Calculated properties

TiMo3Se2Te6 (P3m1), +1% uniaxial strain along [1-100]
functional: mBEEF
density of states within about 0.4 eV of the Fermi level: 0.235 states/eV per atom

Sc3FeO (Pm-3m)
functional: DFT (PBEsol)
density of states within about 0.4 eV of the Fermi level: 1.051 states/eV per atom
spin polarisation near the Fermi level: -3.12 %
highest zone-centre vibration of the computed cell: 495.4 cm⁻¹
largest spin moment on one atom: 2.172 μB

VPt (P4/mmm)
functional: HISS
density of states within about 0.4 eV of the Fermi level: 0.445 states/eV per atom

Lu₄NbV₃Si₄ (I-42m)
functional: DFT (r2SCAN)
remark: doubtful: two programs disagree under PBEsol
density of states within about 0.4 eV of the Fermi level: 0.557 states/eV per atom

HfMoGe (Pnma), under biaxial strain of +4.5% in the (100) plane
functional: DFT (r2SCAN)
density of states within about 0.4 eV of the Fermi level: 0.458 states/eV per atom
energy relative to the unstrained cell: 62.01 meV/atom
mean in-plane stress, positive in tension: 12.06 GPa

AgAuGe₂Se₂S₄ (Cm)
functional: BEEF-vdW
density of states within about 0.4 eV of the Fermi level: 0.424 states/eV per atom

AuCuIn4 (P4/mmm)
functional: DFT-LDA
density of states within about 0.4 eV of the Fermi level: 0.338 states/eV per atom

Sb₂Ga₂Al₃As₇ (R3m)
functional: DFT (r2SCAN)
density of states within about 0.4 eV of the Fermi level: 0.310 states/eV per atom

BaSrPtI (P21/m)
functional: DFT (PBEsol)
density of states within about 0.4 eV of the Fermi level: 0.442 states/eV per atom
shear modulus (Hill average): 14.49 GPa
Young's modulus (Hill average): 37.57 GPa
highest zone-centre vibration of the computed cell: 133.5 cm⁻¹
energy of mixing from Sr2PtI and Ba2PtI in the P21/m structure: -12.88 meV/atom
Poisson's ratio (Hill average): 0.296

CaMgSn (P4/nmm)
functional: r2SCAN+SOC
density of states within about 0.4 eV of the Fermi level: 0.150 states/eV per atom

Zr₂C (C2/m)
functional: HISS
density of states within about 0.4 eV of the Fermi level: 0.452 states/eV per atom
highest zone-centre vibration of the computed cell: 611.4 cm⁻¹

Ca4Ir2PdPtZn2 (Cm)
functional: DFT (r2SCAN)
density of states within about 0.4 eV of the Fermi level: 0.345 states/eV per atom
highest zone-centre vibration of the computed cell: 235.6 cm⁻¹
energy of mixing from Ca2IrPdZn and Ca2IrPtZn in the Imm2 structure: 0.538 meV/atom

Hf₂TeSe (Imma)
functional: HSE06+D3(BJ)
remark: doubtful: it relaxed to a cell whose proportions differ from the given one's by over 8%
density of states within about 0.4 eV of the Fermi level: 0.355 states/eV per atom
energy of mixing from HfTe and HfSe in the P4/nmm structure: 40.02 meV/atom

Pb₂HgSnS₄ (Pmm2)
functional: rSCAN
density of states within about 0.4 eV of the Fermi level: 0.131 states/eV per atom

BaSr₃Ni₄Si₄ (I4mm), pressure: 4 GPa
functional: DFT (PBEsol)
density of states within about 0.4 eV of the Fermi level: 0.695 states/eV per atom

MoWAu₁₀ (C2/m)
functional: r2SCAN+D3(BJ)
density of states within about 0.4 eV of the Fermi level: 0.491 states/eV per atom
spin polarisation near the Fermi level: 10.57 %
largest spin moment on one atom: 2.528 μB